{"formula": "LaTi2Co2", "sg": "#139", "xc": "r2SCAN meta-GGA", "DOS at EF [per eV per atom]": 0.85}
{"formula": "ordered RuAs0.5P1.5", "sg": "#6", "xc": "r2SCAN meta-GGA", "second-order elastic constant C11 [GPa]": 389, "second-order elastic constant C12 [GPa]": 124, "second-order elastic constant C13 [GPa]": 115, "second-order elastic constant C22 [GPa]": 310, "second-order elastic constant C23 [GPa]": 44.5, "second-order elastic constant C33 [GPa]": 469}